Calculated properties

LDA run on VNbSe4 in Cmmm finished: net spin moment = 0.01 μB/atom
GGA-PBE run on hexagonal Li3Sb in P63/mmc, (0001) surface, 12.5 Å film finished: E_vac − E_CBM = 2.24 eV; vs expt.: Li3Sb (hexagonal, P63/mmc): electron affinity 2.9 eV (n-type)
GGA-PBE run on Li2PbIn in P4/mmm, neutral vacant lead site, vs. pure elements, 32 atoms/cell (remark: doubtful) finished: defect formation energy = 0.69 eV
PET-OMat-S (machine-learned potential) run on InGaScAl3N6 in Cm finished: modulus of rigidity (Hill average) = 81.40 GPa, polycrystalline Young's modulus (Hill) = 209.0 GPa, maximum zone-centre vibrational frequency of the computational cell = 732.9 1/cm, Poisson's ratio from the Hill-averaged bulk and shear moduli = 0.284, longitudinal acoustic velocity (polycrystalline average) = 7.775 km s⁻¹, transverse acoustic velocity vT in polycrystalline form = 4.272 km s⁻¹